ordered CdSiSb$_{0.5}$As$_{1.5}$(100) surface (Pc); HSE06, as a correction to r2SCAN+rVV10; ionisation energy by HSE06: 5.18 eV; electron affinity by HSE06: 3.78 eV
ClF2Sc (Cmcm), (010) surface plane; HSE06, as a correction to r2SCAN+rVV10; ionisation energy by HSE06: 9.15 eV; electron affinity by HSE06 at the most stable face: 3.22 eV
La2SiO4Te (Pbcm), (010) surface; HSE06, as a correction to r2SCAN+rVV10; ionisation energy by HSE06: 5.34 eV; electron affinity by HSE06: 2.21 eV
Bi(SO$_3$)F(100) surface (P2$_1$/m); HSE06, as a correction to r2SCAN+rVV10; ionisation energy by HSE06: 7.17 eV; electron affinity by HSE06 at the most stable face: 2.29 eV
Cs$_2$LiAlAsP(010) surface (Cmce); HSE06, as a correction to r2SCAN+rVV10; ionisation energy by HSE06: 1.49 eV; electron affinity by HSE06 at the most stable face: -0.54 eV
BiScO4 (P2/c), (101) surface; HSE06, as a correction to r2SCAN+rVV10 (remark: about 1.3 eV less on a face of like energy); ionisation energy by HSE06: 8.00 eV; electron affinity by HSE06: 5.40 eV
ScAl$_7$P$_8$(10$\bar{1}$0) surface (P3m1), against: water; HSE06, as a correction to r2SCAN+rVV10 (remark: about 0.5 eV less on a face of like energy); ionisation energy by HSE06: 6.37 eV; electron affinity by HSE06: 3.81 eV
beta-PbO (Pbcm), (100) surface; HSE06, as a correction to r2SCAN+rVV10; ionisation energy by HSE06: 5.20 eV; electron affinity by HSE06: 2.26 eV
Cs3Li2CuSeS2 (P21/m), (100) surface; HSE06, as a correction to r2SCAN+rVV10; ionisation energy by HSE06: 2.83 eV; electron affinity by HSE06 at the most stable face: -0.31 eV
DyLuCu$_2$O$_4$(10$\bar{1}$0) surface (P$\bar{3}$m1); HSE06, as a correction to r2SCAN+rVV10 (remark: 4f levels left out); ionisation energy by HSE06: 5.77 eV; electron affinity by HSE06: 1.83 eV
Ca$_2$MgTaO$_5$F(010) surface (Pc), against: SiC; HSE06, as a correction to r2SCAN (remark: a learned potential puts a cut that couldn't be used 0.12 J/m² lower); ionisation energy by HSE06: 8.09 eV; electron affinity by HSE06: 1.80 eV
Cs$_4$NbAsS$_3$(01$\bar{1}$) surface (P1); HSE06, as a correction to r2SCAN+rVV10; ionisation energy by HSE06: 3.15 eV; electron affinity by HSE06 at the most stable face: 0.64 eV
Hf2ZrO6 (Pca21), (100) surface, against: InP; HSE06, as a correction to r2SCAN; ionisation energy by HSE06: 8.72 eV; electron affinity by HSE06: 2.95 eV
CuIn2Al2F15 (P-1), (11-2) surface; HSE06, as a correction to r2SCAN+rVV10; ionisation energy by HSE06: 12.07 eV; electron affinity by HSE06 at the most stable face: 8.33 eV
Cs$_2$MgGeTe$_2$Se$_2$(001) surface (Cc); HSE06, as a correction to r2SCAN+rVV10; ionisation energy by HSE06: 4.94 eV; electron affinity by HSE06 at the most stable face: 2.83 eV
Nb$_2$Mo$_2$O$_{11}$(001) surface (C2/m); HSE06, as a correction to r2SCAN+rVV10; ionisation energy by HSE06: 9.38 eV; electron affinity by HSE06 at the most stable face: 6.22 eV